Simulation summary

## gas-phase dissociation Ge(hmds) → Ge + hmds, hmds: bis(trimethylsilyl)amido
PBE0-D3(BJ)//ωB97X-D3(BJ) results
remark: not checked against measurements; an atom's spin-orbit lowering may be too small
0 K bond dissociation energy: 3.73 eV

## Hf₀.₅Zr₀.₅O₂(001) thin-film capacitor (polar Pca2_1 phase) with NbN(001) electrodes at zero bias (short circuit), 8 cation planes thick, ordered alloy, rock-salt NbN strained to fit the film, abrupt single-domain model, polarization counted from cubic fluorite, planes counted from the interface that the polarization points away from
r²SCAN+rVV10 results
remark: not checked against measurements; the electrode is strained by up to 6.6%; the film became distorted at an interface
average cation charge from Bader analysis in cation layer 7: 2.67 e
average cation charge from Bader analysis in cation layer 8: 2.45 e

## bare (010) face of beta-Ga₂O₃, C atom (in C5HF6O2; bonded to 3 F and C; C-F 1.31 to 1.42 Å, C-C 1.57 Å) of reacted hexafluoroacetylacetone (enol) (split into C5HF6O2 (on Ga and O) and H (on O)), at a coverage of 0.73/nm²
r²SCAN ΔSCF on r²SCAN+rVV10 geometries results
remark: not checked against measurements; the surface is metastable, as it has a lower form; other products may be lower; less sure, as electrons probably drifted into a level that the hole pulls down
ΔBE(C 1s) vs. Hhfac(g) (C bonded to 3 F and C, heavy neighbors at 1.34, 1.34, 1.34, 1.52 Å): -0.98 eV
final-state (screening) part of the C 1s shift (relative to C bonded to 3 F and C in gaseous Hhfac, 1.34, 1.34, 1.34 and 1.52 Å from its heavy neighbours): -1.32 eV

## tetragonal PbTiO₃, Zn-on-Ti substitution (ZnTi), growth conditions chosen to minimise the dopant's formation energy, chemical potentials of -2.18 eV (Zn) and -8.05 eV (Ti) referenced to the elements
r²SCAN with HSE06 band edges results
remark: not checked against measurements
ΔE_f(q = -1) with the Fermi energy at the VBM: 2.57 eV
ΔE_f(q = -2) with the Fermi energy at the VBM: 2.83 eV
defect formation enthalpy with the Fermi energy at midgap: -0.23 eV

## P-3m1 Pt2Al3(01-12) under a thin melt-quenched SiO2 layer, 40 atoms/nm² layer, averaged over 2 samples, 151 Å² surface cell
r2SCAN meta-GGA results
remark: not checked against measurements; a learned potential made the layer
k∥-conserving fraction of electron reflection: 0.44
interband reflection probability of electrons: 0.60

## the reaction BBB* → B2* + B* on Ni/Si-terminated NiSi(111)
rev-vdW-DF2 results
remark: not checked against measurements; the surface itself rearranges
ΔE_rxn (species adsorbed separately): -0.26 eV

## reaction AlH(CH3)2* → AlH(CH3)* + CH3* on Al-terminated θ-CuAl2(001) precovered with 15.7 Al per nm², A = 1.46 nm²
rev-vdW-DF2 results
remark: this method puts whole depositions too far uphill
ΔE_rxn (species adsorbed separately): -0.15 eV

## H/Ge(100)-(2×1) with H-Ge-Ge-H dimers, etch step (*Ge)2(*GeH)GeF + HCl(g) → (*Ge)2GeClF + *GeH2 (HCl breaking the Ge-Ge dimer bond), in-plane cell area of 1.28 nm²
HSE06-D3(BJ)//r²SCAN+rVV10 results
remark: r2SCAN+rVV10 missed its lab check on barriers
E_a (from the adsorbed state): 1.51 eV
transition state energy E_TS referenced to the free reactants: 1.16 eV
backward activation energy E_a,b: 1.91 eV

## free-standing (100) slab of polar orthorhombic (Pca21) Hf₀.₅Zr₀.₅O₂ with 4 cation layers, c-axis polarization, alternating hafnium and zirconium planes, H₂O uptake of 2 per 26 Å² per side
r²SCAN+rVV10 results
remark: not checked against measurements; sensitive to the arrangement of H; the k-mesh can miss a band edge
ionization energy at the positive polar face: 6.15 eV
VBM depth below the vacuum level of the negative polar face: 6.46 eV
E_ea (positively polarised face): 1.57 eV
depth of the conduction band minimum below the vacuum level of the negative polar face: 1.88 eV
theoretical energy gap (counting any surface states): 4.6 eV

## monoclinic (P21/c) HfO₂ with Y on 6.25% and Sc on 6.25% of cation sites and compensating vacancies on 3.12% of O sites, 0 GPa, Hf₂₈Y₂Sc₂O₆₂ quasirandom supercell, single configuration
HSE06 on r²SCAN+rVV10 geometries results
remark: not checked against measurements
theoretical energy gap (counting any defect levels): 5.4 eV

## surface step AlH₂(N(CH₃)₃)* → AlH₂* + N(CH₃)₃* on the Al/Rh-terminated RhAl(110) surface
rev-vdW-DF2 results
d_TS(Al-N), breaking bond: 3.70 Å
magnitude of the TS imaginary frequency with the slab atoms held fixed: 45 cm^-1
net Bader charge of the adsorbate at the transition state: 0.83 e
change in forward activation energy on including zero-point energy: -0.08 eV

## gaseous Ru(cod)(CO)⁺, doublet, cation of: carbonyl(1,5-cyclooctadiene)ruthenium
ωB97X-D3(BJ) results
length of the shortest bond between central Ru and ligand C: 1.934 Å
maximum centre-to-ligand Ru–C distance: 2.302 Å
C-Ru-cod angle: 137 degrees

## solid Co(C6H10O)(C5H5) (C6H10O has SMILES C=CCOCC=C), molecular crystal, space group P21/c, 4 formula units per primitive cell
rev-vdW-DF2 results
remark: this method missed its lab check on differences between like compounds; this functional's sublimation energies depend on the pseudopotentials
electronic sublimation energy (no vibrational corrections): 100.8 kJ mol⁻¹
latent heat of sublimation at 298 K, estimated by subtracting 2RT from the static energy: 95.9 kJ mol⁻¹
energy cost of breaking up the lattice into free molecules without geometry relaxation: 101.7 kJ mol⁻¹
monomer relaxation energy E(optimized) − E(crystal geometry): -0.8 kJ mol⁻¹

## Ir (Fm3̄m), freestanding 0.68 nm thick membrane with (110) surface orientation, made, slab of 5 atomic layers, ordered O adlayer (9.5 atoms/nm²) on the top surface, 300 K, transport along [11̄0]
PBEsol on rescaled r²SCAN geometries results
remark: not checked against measurements
width-normalized ballistic conductance: 10.6 G₀/nm
Sharvin conductance per unit area: 1.21 ×10¹⁵ S/m²
bulk-normalized ballistic conductance per area: 0.591
conductivity relative to bulk at the same constant relaxation time: 0.340

## Mo (Im3̄m), freestanding 0.73 nm thick membrane with (111) surface orientation, made, slab of 8 atomic layers, ordered Cl adlayer (5.8 atoms/nm²) on the top surface
r2SCAN meta-GGA results
Cl height above the topmost atom of the film: 1.61 Å
d_min(Cl_ads–Mo): 2.46 Å

## 4H-SiC(0001), with one H on each top Si atom, reaction Si-H* + MoO2Cl2 → Si-(MoO2Cl2·H)*, 0.98 nm² cell
optB88-vdW//r²SCAN+rVV10 results
remark: not checked against measurements; on the hexagonally stacked one of this polytype's two terraces
energy of the adsorbed products relative to the separated reactants: -0.74 eV

## Cu_6/Si(100)-(2×1) with each dimer capped by one NH₂ and one H, all NH₂ groups lying along one side of the row, lowest-energy structure found, unreacted with the surface
rev-vdW-DF2 results
remark: the same calculation in r2SCAN+rVV10 missed its lab check; an atom lies within the surface; may include a change of the surface itself; includes the cost of raising sunken adatoms to the surface; a larger cell may hold a lower, longer shape; rests on an intact structure that is metastable against reacting with the surface
E_detach (one atom to an isolated adatom): 0.89 eV

## adsorbed atomic O on the Si termination of C54-TiSi₂(111) with Si preadsorbed at 13.2 atoms nm⁻², A = 1.36 nm²
rev-vdW-DF2 results
remark: the search may have missed a lower arrangement of the layer
net atoms-in-molecules (AIM) charge of the adsorbate: -1.62 e
ΔWF on adsorption: 0.01 eV
maximum harmonic vibrational wavenumber of the adsorbate: 650 cm^-1

## decomposition of chemisorbed or physisorbed Al(C₂H₅)₂F to surface-bound Al(C₂H₅)₂ and F on Al/Co-terminated CoAl(110)
rev-vdW-DF2 results
remark: this method missed its lab check; further bonds break past the saddle
activation energy from the adsorbed reactant: 0.66 eV
apparent activation barrier, referenced to the gas-phase reactant: -1.15 eV

## amorphous Al2O3 with 7.2 OH per nm², inhibitor layer of benzenethiol (bound by PhSH + OH* → C6H5S* + H2O), 1.11 nm² cell, 0.9 molecules per nm²
r²SCAN+rVV10 results
remark: one patch of a glass that a learned potential made; the slab has a lower form
absolute energy of the slab's highest occupied level (vs. vacuum): -5.63 eV
conduction-band edge of the slab with respect to the vacuum level: -2.43 eV

## zinc-blende InP (F-43m), interstitial Li, charge +1, no free-carrier scattering, 1e20 defects/cm³
HSE06 (partly with r²SCAN force constants) + T-matrix and Boltzmann transport results
remark: the same calculation in r2SCAN missed its lab check on dopants that give free carriers; the defect's scattering is probably a little low
LTC at 300 K with the defect modelled as massless and altering only the interatomic force constants: 48.7 W/m·K

## Cu, Nb substitutional (NbCu)
RPBE results
remark: the same calculation in PBEsol missed its lab check
isotropic elastic dipole (positive for lattice expansion): 6.0 eV

## loss of a C atom from CCN* to the Al/Ni-terminated NiAl(110) surface, leaving CN* + C*
r²SCAN+rVV10//rev-vdW-DF2 results
remark: the same calculation in rev-vdW-DF2 missed its lab check
activation energy from the adsorbed reactant: 1.28 eV

## MFM capacitor at V = 0 (film: Pca21 Hf₀.₅Zr₀.₅O₂ (111), both electrodes: Ru (0001)), 8 cation planes thick, ordered alloy, hcp Ru strained to fit the film, abrupt single-domain model, polarization counted from cubic fluorite, planes counted from the interface that the polarization points away from
r²SCAN+rVV10 results
remark: not checked against measurements
cation–anion polar displacement along the film normal in cation plane 7: 0.18 Å
cation–anion polar displacement along the film normal in cation plane 8: 0.22 Å